Simulation summary

Formula & Space group & System & experiment & Theory & Remark & Formation enthalpy [eV per atom] \\
\hline
Ba$_{2}$ScTaO$_{6}$ & P4/mmm & P4/mmm-type order, 67% pairs of dissimilar atoms & - & DFT (PBE) & doubtful: it includes the strain energy of another functional's geometry & -3.20 \\
Sr$_{2}$OI$_{2}$ & Cmmm & - & - & DFT (r2SCAN) & - & -2.27 \\
SiGe & I-4m2 & - & - & DFT (r2SCAN) & - & 0.45 \\
ordered Bi$_{2}$S$_{1.5}$Te$_{1.5}$ & P2/m & - & - & r2SCAN+D3(BJ) & - & -0.34 \\
LuNaSSe & I41md & - & - & DFT (r2SCAN) & - & -1.97 \\
Ru$_{3}$Ir & Pmm2 & - & - & DFT (PBEsol) & - & -0.04 \\
TiSSe & P3m1 & - & - & PBE+D3(BJ) & - & -1.27 \\
B2 CaCd & - & - & - & DFT (PBE) & - & -0.36 \\
Pd3P & I-4 & - & - & DFT (PBE) & doubtful: it includes the strain energy of another functional's geometry & -0.40 \\
Sc2GaBN4 & Imm2 & - & - & PET-OMat-S (machine-learned potential) & - & -0.60 \\
Ta$_{4}$BC & I422 & - & - & DFT (PBE) & - & -0.34 \\
MgZnHgTe$_{3}$ & C222 & - & - & DFT (LDA) & doubtful: it includes the strain energy of another functional's geometry & -0.44 \\
AlIn3P4 & P-43m & - & - & MS2 & - & -0.37 \\
Mo$_{4}$FeS$_{8}$ & F$\bar{4}$3m & - & - & PET-OMat-S (machine-learned potential) & - & -0.70 \\
CsCl-type AgCl & - & - & AgCl (Fm-3m): formation enthalpy = -127 kJ/mol (298 K) & DFT (r2SCAN) & - & -0.50 \\
ZrNbSi$_{4}$ & P2/c & - & - & AM05 & doubtful: it includes the strain energy of another functional's geometry & -0.70 \\